Compound, Symmetry, Functional, Magnetic moment [μB per atom]
Sc3SBr7, "P3m1, trigonal", r2SCAN+rVV10, 0.00